First-principles data

rutile-type TiO2 with 1 substitutional Mg on the Ti sublattice and 1 vacancy on the O sublattice per 8-formula-unit cell (film orientation: (110), biaxial strain: 0%, space group: Cm, configuration: lowest in energy found, axes: ideal rutile cell with a ≤ b) was studied in DFT-LDA (remark: the same calculation in r2SCAN+rVV10 missed its lab check; for one orientation of the dopants; the cell is polar, so this may be a frozen ferroelectric's response; r2SCAN+rVV10 missed a lab check of how strain shifts anatase's soft mode; undoped rutile TiO2 comes out much too soft), where its soft-mode frequency along a equals 91 cm-1, its soft-mode frequency along b equals 91 cm-1, its soft-mode frequency along c equals 120 cm-1, its soft-mode share of the ionic permittivity along a equals 0.12, its soft-mode share of the ionic permittivity along b equals 0.12 and its soft-mode share of the ionic permittivity along c equals 0.11.
the reaction H2* → 2 H* on Al-terminated θ-CuAl2(001) precovered with 9.6 Cl per nm² (slab cell with a surface area of 1.46 nm²) was studied in harmonic transition-state theory on rev-vdW-DF2 (remark: this method missed its lab check on clean surfaces' barriers; the surface itself rearranges; the layer has a lower arrangement that the search missed; the saddle has no imaginary mode on a rigid slab; may include a further rebuilding of the surface; DFT didn't follow the whole path), where its log10 of the forward rate constant in s⁻¹ (200 °C) equals 0.4, its log10 of the forward rate constant in s⁻¹ (300 °C) equals 2.1, its log10 of the forward rate constant in s⁻¹ (400 °C) equals 3.3 and its log10 of the backward rate constant in s⁻¹ (300 °C, per site at unit coverages) equals 1.6.
Ge incorporated on the C sublattice (Ge_C) in 4H-carborundum (space group No. 186) (4H phase, h site of the C sublattice, +2 charge state, spin moment 2 μB) was studied in HSE (remark: its small supercell probably lowers the symmetry; rough, as its electronic state depends on the k-points; the force constants are rough), where its stretching force constant between Ge and Si (the nearest Si) equals 16.1 eV/Å², its stretching force constant between Ge and Si (the 2nd nearest Si) equals 9.8 eV/Å², its stretching force constant between Ge and Si (the 3rd nearest Si) equals 11.5 eV/Å² and its stretching force constant between Ge and Si (the 4th nearest Si) equals 9.5 eV/Å².
Within transition-state theory on rev-vdW-DF2//r2SCAN+rVV10, the reaction O-H* + BuCHCH2 → O-(BuCHCH2·H)* (BuCHCH2 = 1-hexene) on amorphous HfO2 with 6.7 OH per 100 Å² of surface (cell footprint 1.19 nm², gas pressure set to 10 Pa) (remark: this method missed its lab check on sticking probabilities; includes a surface proton's move; one patch of a glass that a learned potential made) is found to have a log10 of the reverse rate constant in s⁻¹ (250 °C) of 0.2.
Within GGA-PBEsol, Fe incorporated on the Zn sublattice (Fe_Zn) in IGZO (space group No. 160) (modeled as ordered, net defect charge +2 e, N↑ − N↓ = 4) (remark: its small supercell probably lowers the symmetry) is found to have an on-site force constant of Fe (softest direction) of 18.1 eV/Å², an on-site force constant of Fe (intermediate direction) of 18.2 eV/Å² and an on-site force constant of Fe (stiffest direction) of 28.6 eV/Å².
(cyclopentadienyl)tris(dimethylamido)hafnium adsorbed on a full inhibitor layer of 1,2,4-triazole (bound by triazole → C2H2N3* + ½ H2; 5.4 per nm²) on clean (111) facet of Cu (cell footprint 1.48 nm², gas pressure set to 10 Pa) was studied in transition-state theory on rev-vdW-DF2//r2SCAN+rVV10 (remark: not checked against measurements; with estimated vibrations), where its log10 of the equilibrium fractional coverage by the intact molecule, ignoring reactions (250 °C) equals -3.4.
Within r²SCAN, the 13 non-hydroxyl O atoms (those within 4 Å of the defect) at interstitial H (charge +1; as a hydroxyl; nearest metals Ga at 2.5 Å, Zn at 2.6 Å, In at 2.8 Å, In at 2.8 Å and In at 3.0 Å) in non-crystalline In–Ga–Zn oxide with [In]:[Ga]:[Zn] = 2:2:1 (remark: not checked against measurements; a learned potential made the glass; without the cell's charged background, about 0.2 eV higher per unit of positive charge) is found to have a mean initial-state O 1s binding-energy shift (relative to the same atoms without the defect) of 0.13 eV.
Within DFT-LDA, perovskite KNbO3 ((001) film at -1% biaxial strain, space group P4mm) (remark: not checked against measurements; functionals give different space groups) is found to have a strain energy relative to the stress-free cell of 7.4 meV per formula unit and a mean in-plane stress (positive if tensile) of -2.4 GPa.
Cu migration by the interstitial mechanism in BN (space group F-43m) (path: the lowest for long-range travel, charge +1) was studied in HSE (remark: not checked against measurements), where its lowest principal value of the saddle's elastic dipole less the ground state's orientation average (positive if it expands the crystal) equals -16.8 eV, its middle principal value of the saddle's elastic dipole less the ground state's orientation average (positive if it expands the crystal) equals -9.6 eV and its highest principal value of the saddle's elastic dipole less the ground state's orientation average (positive if it expands the crystal) equals 16.6 eV.
Within ωB97M-V//ωB97X-D3(BJ), the gas-phase dissociative ionization e⁻ + YHEt2 → YEt2⁺ + H + 2 e⁻ (remark: not checked against measurements) is found to have a thermochemical threshold energy at 0 K of 8.29 eV.
Within ωB97X-D3(BJ), the gas-phase protolysis Ru(C2H5)Cp(CO)2 + CH3CH(CH3)OH → Ru(CH3CH(CH3)O)Cp(CO)2 + C2H6 is found to have an activation entropy at 298 K and 1 bar (from separated reactants, singlet path) of -190.4 J/(mol K) and a zero-point contribution to the activation enthalpy (from separated reactants, singlet path) of -10.1 kJ/mol.
An In atom (neighbours O at 2.07, 2.16, 2.22, 2.31 and 2.42 Å; H at 1.88 Å; nearest metal Zn at 3.01 Å; 1.88 Å from the defect) at an O vacancy holding two H (charge 0; as two H on metals; the missing O was bonded to 2 In and 2 Zn; nearest metals Zn at 2.0 Å, In at 2.1 Å, In at 2.2 Å, Zn at 2.5 Å and Zn at 3.4 Å) in non-crystalline In–Ga–Zn oxide with [In]:[Ga]:[Zn] = 2:1:1 was studied in HSE06 on r2SCAN geometries (remark: such values missed their lab check, which had only other elements; a learned potential made the glass), where its quadrupole coupling C_Q of ¹¹⁵In equals 203 MHz and its field-gradient asymmetry η equals 0.40.
Within scalar-relativistic r2SCAN, an isolated system of one neutral chlorine atom and one neutral antimony atom (lowest-energy state found, ratio of the interatomic potential to the unscreened nuclear repulsion) (remark: not checked against measurements) is found to have a screening function (1.2 Å apart) of 0.00640, a screening function (1.3 Å apart) of 0.00460, a screening function (1.4 Å apart) of 0.00318, a screening function (1.5 Å apart) of 0.00209, a screening function (1.6 Å apart) of 0.00127 and a screening function (1.8 Å apart) of 0.000229.
the gas-phase reaction Ni(EtCp)2 + H2 → Ni(EtCp)H + EtCpH was studied in ωB97M-V//PBE0-D3(BJ) (remark: not checked against measurements), where its reaction enthalpy at 298 K equals 151.5 kJ/mol, its Gibbs energy of reaction at 298 K and 1 bar equals 128 kJ/mol, its Gibbs energy of reaction at 500 K and 1 bar equals 111 kJ/mol and its Gibbs energy of reaction at 700 K and 1 bar equals 95 kJ/mol.
A Si atom (bonded to 2 O at 1.63 to 1.66 Å and 2 Ge at 2.33 to 2.42 Å; 0.5 Å into the Si0.75Ge0.25 from the Si0.75Ge0.25/SiO2 interface at the channel's lower face) in a stack of HfO2/SiO2 dielectric stack on the (001) surface of Si0.75Ge0.25 constrained in plane to the Si lattice constant was studied in PBEsol ΔSCF on HSE06 geometries (remark: atoms' shifts narrowly missed their lab check; one small model of the interface; the alloy is an ordered stand-in; the frozen core made Si's shifts 12% too large in test molecules), where its core-level Si 2p binding-energy shift (relative to the mean line inside the Si0.75Ge0.25) equals 1.70 eV, its initial-state part of the Si 2p shift (relative to the mean line inside the Si0.75Ge0.25) equals 1.10 eV and its final-state (screening) part of the Si 2p shift (relative to the mean line inside the Si0.75Ge0.25) equals 0.60 eV.
the gas-phase protolysis IrCp(CO)2 + HI → IrI(CO)2 + CpH was studied in ωB97M-V//ωB97X-D3(BJ) (remark: this method missed its lab check on transition metals' reaction enthalpies), where its reaction enthalpy at 298 K equals 85.1 kJ/mol, its Gibbs energy of reaction at 100 °C and 1 bar equals 69.6 kJ/mol, its Gibbs energy of reaction at 200 °C and 1 bar equals 65.7 kJ/mol, its Gibbs energy of reaction at 300 °C and 1 bar equals 62.0 kJ/mol and its Gibbs energy of reaction at 400 °C and 1 bar equals 58.5 kJ/mol.
gas-phase abstraction from MoF5 by atomic hydrogen to form MoF4 and HF was studied in ωB97X-D3(BJ), where its activation entropy at 298 K and 1 bar (from separated reactants, triplet path) equals -104.3 J/(mol K) and its zero-point contribution to the activation enthalpy (from separated reactants, triplet path) equals 8.3 kJ/mol.
the aqueous conversion of [Ti(C4H4O6)(OH)2(H2O)2] (distorted octahedral, singlet, ligand bound by 1 alcohol O and 1 carboxyl O, protonated at alcohol O and carboxyl O) to [Ti(C4H3O6)(OH)(H2O)2] (octahedral, singlet, ligand bound by 1 alcohol O and 2 carboxyl O, protonated at alcohol O) (balanced by liquid water; ligand, in any protonation state: L-tartrate) was studied in ωB97M-V/SMD//B3LYP-D4 with no outer waters (remark: not checked against measurements), where its standard Gibbs energy change at 25 °C equals 3.5 kJ/mol.
Within scalar-relativistic LDA, an isolated system of one neutral silver atom and one neutral antimony atom (most stable electronic state found within the spin-unrestricted approach) (remark: unlike r2SCAN's) is found to have a net number of unpaired spins (0.5 Å apart) of 2.
Ga0.75Sc0.25N in the NaCl (B1) structure containing 8.33% boron on the metal sites (cell and ions relaxed to zero stress, single Ga32Sc12B4N48 SQS cell) was studied in HSE06 on r2SCAN+rVV10 geometries (remark: the same calculation in r2SCAN+rVV10 missed its lab check), where its energy relative to the wurtzite phase equals 475.0 meV per formula unit.
[SbCl2(OH)3]²⁻(aq) (roughly square pyramidal, singlet) was studied in ωB97M-V/SMD//B3LYP-D4 with no outer waters, where its HOMO energy equals -8.512 eV, its LUMO energy (may be a diffuse state) equals 0.948 eV, its continuum solvation energy equals -743.8 kJ/mol and its dipole moment (about the center of mass) equals 4.92 D.
Within HSE, C incorporated on the Si sublattice complexed with the O vacancy (C_Si–V_O) in α-quartz silicon(IV) oxide (space group No. 154) (global-minimum configuration found for each charge state) (remark: depends on the cell's size; not checked against measurements) is found to have a lowest principal value of the elastic dipole (positive if it expands the crystal) (charge -2, Fermi level at the valence band top) of -17.4 eV, a middle principal value of the elastic dipole (positive if it expands the crystal) (charge -2, Fermi level at the valence band top) of -4.4 eV and a highest principal value of the elastic dipole (positive if it expands the crystal) (charge -2, Fermi level at the valence band top) of 10.7 eV.
Within HSE06 + Boltzmann transport with a constant mean free path, CaCdGe (space group No. 189) (r2SCAN lattice parameters and atomic positions) (remark: not checked against measurements; its Fermi surface is small, so slight doping could change this greatly; this method found a gap on its coarse mesh, which may be false) is found to have a transverse orbital magnetoresistance Δρ/ρ (averaged over three axes, with field times mean free path at 100 T nm) of 5.2 %, a transverse orbital magnetoresistance Δρ/ρ (averaged over three axes, with field times mean free path at 1000 T nm) of 310 %, a longitudinal orbital magnetoresistance Δρ/ρ (averaged over three axes, with field times mean free path at 100 T nm) of 1.4 % and a longitudinal orbital magnetoresistance Δρ/ρ (averaged over three axes, with field times mean free path at 1000 T nm) of 16 %.
The Cl interstitial (Cl_i) in elemental silicon-I was studied in HSE, where its distance from the Cl atom to its nearest neighbour, Si (charge +1) equals 2.10 Å.